Calculated properties

gaseous (CH2SiCl2)2⁻, doublet, anion of: 1,1,3,3-tetrachloro-1,3-disilacyclobutane by ωB97X-D3(BJ) => energy of zero-point vibrations 1.665 eV
gaseous RuCl4⁺, doublet, cation of: ruthenium tetrachloride by ωB97X-D3(BJ) => energy of zero-point vibrations 0.152 eV, lowest harmonic vibrational wavenumber 64 1/cm, highest normal-mode frequency (harmonic) 517 1/cm
gaseous Si(NMe2)2(OEt)⁺, singlet, cation of: bis(dimethylamido)(ethoxo)silicon by ωB97X-D3(BJ) => energy of zero-point vibrations 6.568 eV
gaseous PtMe, name: methylplatinum by ωB97X-D3(BJ) => energy of zero-point vibrations 0.964 eV, lowest harmonic vibrational wavenumber 605 1/cm, highest normal-mode frequency (harmonic) 3114 1/cm
gaseous Mo(iPr)F5⁻, doublet, anion of: pentafluoro(isopropyl)molybdenum by ωB97X-D3(BJ) => energy of zero-point vibrations 2.825 eV
gaseous GeMe3Br, name: bromotrimethylgermane by ωB97X-D3(BJ) => energy of zero-point vibrations 3.037 eV
gaseous Cu(CO)2, name: dicarbonylcopper by ωB97X-D3(BJ) => energy of zero-point vibrations 0.399 eV, lowest harmonic vibrational wavenumber 56 1/cm, highest normal-mode frequency (harmonic) 2167 1/cm